Simulation summary

r2SCAN+rVV10 run on clean (0001) facet of Ru, reaction HfCl4 → HfCl3* + Cl* at a full inhibitor layer of diethyl sulfide (bound by Et2S → C2H5S* + C2H5*; 2.5 per nm²), less one molecule per cell,, 1.57 nm² surface unit cell (remark: an unconfirmed saddle) finished: Hf–Cl distance between the reacting atoms in the transition state = 3.47 Å, Hf–Ru distance between the reacting atoms in the transition state = 3.13 Å, Cl–Ru distance between the reacting atoms in the transition state = 3.76 Å
r2SCAN+rVV10 run on bare W(110), reaction HfCl4 → HfCl3* + Cl* at a full inhibitor layer of N,N-dimethylaniline (bound by PhNMe2 → C8H10N* + ½ H2; 2.0 per nm²), 1.48 nm² cell finished: Hf–Cl distance between the reacting atoms in the transition state = 3.32 Å, Cl–W distance between the reacting atoms in the transition state = 3.36 Å
r2SCAN+rVV10 run on clean (111) facet of Cu, reaction HfCl4 → HfCl3* + Cl* at a full inhibitor layer of trichloro(propyl)silane (bound by Si(nPr)Cl3 → SiC3H7Cl2* + Cl*; 2.0 per nm²), less one molecule per cell,, 1.48 nm² surface unit cell finished: Hf–Cl distance between the reacting atoms in the transition state = 3.10 Å, Cl–Cu distance between the reacting atoms in the transition state = 2.36 Å